First-principles data

The Sc-Sc pair (Sc_Si–Sc_Si) in 4H-SiC (space group P63mc) (4H polytype, charge -1, spin 1/2, on the quasi-cubic site of Si and the quasi-cubic site of Si, about C1 symmetry, nucleus: C with 4 Si at 1.89 to 1.92 Å, 3.02 Å from the atom with the most spin) was studied in HSE06 hybrid DFT, where its A(¹³C) principal value (smallest in magnitude) equals 5.32 MHz, its A(¹³C) principal value (second largest in magnitude) equals 5.52 MHz, its ¹³C hyperfine tensor eigenvalue with the largest absolute value equals 16.9 MHz and its part of the ¹³C hyperfine constant a_iso due to core-electron spin polarization equals -3.82 MHz.

Within HSE06 hybrid DFT, the Mg-O pair (Mg_C–O_C) in diamond (C) (charge +1, spin 3/2, about Cs symmetry, nucleus: C with 3 C at 1.50 to 1.51 Å and 1 Mg at 2.04 Å, 4.27 Å from the atom with the most spin) (remark: the ground state is unsure) is found to have an A(¹³C) principal value (smallest in magnitude) of 23.2 MHz, an A(¹³C) principal value (second largest in magnitude) of 23.5 MHz, a ¹³C hyperfine tensor eigenvalue with the largest absolute value of 66.0 MHz and a part of the ¹³C hyperfine constant a_iso due to core-electron spin polarization of -16.1 MHz.